{"formula": "Mg4Ni5Sb4", "sg": "R3m", "xc": "GGA-PBEsol", "cell volume per atom [A^3/atom]": 16.9}
{"formula": "InTaO3", "sg": "C2/m", "xc": "HSE", "cell volume per atom [A^3/atom]": 17.5}
{"formula": "Sc₃₀C₄₀O", "sg": "Pm, monoclinic", "case": "spin-paired calculation", "xc": "r²SCAN", "cell volume per atom [A^3/atom]": 12.0}
{"formula": "SnNa₃F₇", "sg": "Cm, monoclinic", "xc": "r2SCAN+rVV10", "cell volume per atom [A^3/atom]": 13.1}